PBEsol on rescaled r2SCAN geometries predicts that an additional He atom in a-W2N (in one cell, at the most stable site, with nearby atoms N 2.17, N 2.31, N 2.31, N 2.42, W 2.69, W 2.87, W 2.93, W 2.96, W 3.02, W 3.05, W 3.06, W 3.11 Å away, without zero-point energy) (remark: not checked against measurements; a learned potential made the glass) has an E_sol per atom at the most stable site, He gas reference of 0.81 eV. HSE06 on r2SCAN geometries predicts that a Ga atom (bonded to 5 O; 3.92 Å from the defect) at an O vacancy (charge +2; the missing O was bonded to 2 Ga and 1 Zn; nearest metals Ga at 2.1 Å, Ga at 2.5 Å, Zn at 2.6 Å, Ga at 2.9 Å and Ga at 3.3 Å) in Ga-Zn-O in the amorphous phase (Ga:Zn at. ratio 5:1) (remark: such values missed their lab check; a learned potential made the glass; includes a lasting rearrangement of the glass; the sign means little, as η is near 1) has a ⁷¹Ga quadrupolar coupling constant C_Q of 8.1 MHz. PBE0-D3(BJ) on r2SCAN+rVV10 geometries gives the reaction B-O + HBr → B-Br + H-O of one molecule with one B-O bond in borophosphosilicate glass (Si28B6P4O75, B:P:Si = 3:2:14) (for one 1.37 Å B–O bond chosen for a low-energy transition state, attacked B bonded to 3 O, leaving O bonded to 1 B and 1 Si with a bond angle of 118°) (remark: the glass is a bond-switching model) a calculated HOMO–LUMO gap at Γ of the initial molecule-free cell of 7.73 eV and a calculated Γ–Γ gap of the periodic cell at the reactant-complex geometry of 7.44 eV. r2SCAN+rVV10 predicts that the ligand transfer F* + Al(C2H5)3 → C2H5* + AlF(C2H5)2, which hands C2H5 to a top Al atom (originally bonded to 2 O and 2 F) on a-Al2O3 with 7.2 F/nm² (surface unit cell of 1.11 nm²) (remark: not checked against measurements; one patch of a glass that a learned potential made; the surface is metastable, as it has a lower form) has an E_ads of the reactant prior to reaction (more negative = stronger binding) of -1.80 eV, an energy of reaction between the separated reactants and the separated products of -0.28 eV, an energy change from the separated reactants to the products as adsorbed, desorption not included of -1.37 eV and an E_des of the gaseous product of 1.09 eV. LAK on r2SCAN geometries predicts that CdTe (space group F-43m) doped with 4.5×10²⁰ cm⁻³ Cl occupying 3.12% of the Te sublattice (ordered neutral dopants, r2SCAN+rVV10 lattice parameters of the pristine host, spin-orbit coupling neglected) (remark: not checked against measurements; the Fermi level is uncertain; the sampled k-points may miss some valleys) has an ε_F − ε_c of 0.902 eV. r2SCAN ΔSCF on r2SCAN+rVV10 geometries predicts that an F atom (bonded to W; one of 6 alike) of intact adsorbed WF6 on β-Si3N4(10-10) with 4.5 NH2 and 4.5 NH per nm² (coverage 0.76 per nm²) (remark: not checked against measurements; a bond of the surface opens; less sure, as electrons probably drifted into a level that the hole pulls down) has a F 1s core-level shift (CLS) from the line of F bound to W in gas-phase WF6 of -4.53 eV and a F 1s core-level shift minus its initial-state part, relative to F bonded to W in gas-phase WF6 of -1.20 eV. DFT-PBEsol gives the band of the O-H stretch of hydrogen-bonded OH bonded to two Hf (3 modes per cell) at the reacting site before the step N-H* + MoO2Cl2 → N-MoO2Cl* + HCl on aminated monoclinic HfO2(001) with 3.8 bridging NH2 and 3.8 bridging OH per nm² (1.1 nm² supercell) (remark: not checked against measurements; rough, from few k-points) an IR intensity per cell summed over both in-plane directions of 7800 km/mol. DD-RSH-CAM predicts that the point defect Pd(i) in zinc-blende BN (remark: a lower state may be missing; not converged with the cell's size; less sure for a partly filled d or f shell; this method missed its lab check) has an ε(2+/0) − E_v of 2.76 eV, an E_c − ε(2+/0) of 3.78 eV, an ε(0/2−) − E_v of 5.32 eV and an E_c − ε(0/2−) of 1.22 eV. r2SCAN with HSE06 band edges gives Ir on Al's site in GaAl7N8 in Cm (an ordered alloy, on the 4b site with 4 N neighbours at a mean 1.89 Å) (remark: such peaks were too low in GaN) a luminescence band maximum for radiative capture of an electron by the defect with charge +1 of 2.27 eV. rev-vdW-DF2//r2SCAN+rVV10 gives a neutral Bi atom on As's site in clean AlAs (110) facet (surface cell area 1.36 nm²) (remark: r2SCAN+rVV10 missed its lab check) an E(top layer) − E(layer 6) of -0.88 eV, a ΔE_seg from layer 6 to layer 2, negative when the atom prefers layer 2 of -0.14 eV, an E_seg(6→3), negative = favourable of -0.14 eV and an E_seg(6→4), negative = favourable of -0.02 eV. PBEsol ΔSCF on r2SCAN geometries predicts that an Ag(Zn)-V(S) pair in zinc-blende ZnS (charge -1, atom: S with 3 Zn at 2.29 to 2.31 Å and 1 Ag at 2.75 Å, 2.2 Å from the defect) (remark: such values missed their lab check, which had only other elements) has a S 2p binding energy shift with respect to the pristine bulk of -0.81 eV. rev-vdW-DF2 gives adsorbed SiCH3 + adsorbed H → adsorbed CH4 + adsorbed Si over W(110) (remark: this method missed its lab check; only an estimate, as no saddle converged) an energy barrier measured from the isolated adsorbed reactants of 1.56 eV. DFT-PBEsol gives the polar Pca2₁ phase of HfO2 with 6.25 cat.% Sr and compensating vacancies on 3.12% of O sites (ε_xx = ε_yy = +2% referred to the polar phase's (001) plane, this phase's own lowest-energy orientation, one SQS realization, Hf30Sr2O62) (remark: not checked against measurements) a min(a_pc, b_pc, c_pc) of 4.976 Å, a length of the middle pseudocubic axis of 5.123 Å and a maximum pseudocubic lattice parameter of 5.359 Å. DD-PBE0 on HSE06 geometries predicts that a Ge(Si)-Li(i) pair in α-quartz SiO2 in P3_221, trigonal (charge 0, spin 1/2, about C1 symmetry, nucleus: Ge with 4 O at 1.78 to 2.01 Å, part of the defect and with the most spin) (remark: this charge is never the stable one) has a C_Q(⁷³Ge) of -38.3 MHz and a spin density integrated over the atom's Voronoi cell of 0.483 electrons. r2SCAN+rVV10//rev-vdW-DF2 predicts that AlH(CH3)2 adsorbate on Al/Ni-terminated NiAl(110) with a preadsorbed dmap density of 2.4 nm⁻² (1.64 nm² cell, dmap: 1-dimethylamino-2-propoxide) (remark: the same calculation in rev-vdW-DF2 missed its lab check on clean surfaces; the layer rearranges into a higher form than its reference, and a lower one may exist; an adsorbed state may be short-lived; the layer has a lower arrangement that the search missed) has an adsorption energy E_ads (negative = bound) of -2.04 eV. DFT-r2SCAN gives copper at the coherent interface between Ir(111) and Ru(0001) (area per solute 0.77 nm², surface cell ratio 1:1, relative rotation 0°, residual Ru strain 0.5% / 0.5%) (remark: not checked against measurements; an idealized interface, with no sites tried inside the Ru; the conductor would break within itself first) an E_seg^FS (solute on the Ru fracture surface vs. substitutional in bulk Ir, negative if bound) of 0.04 eV.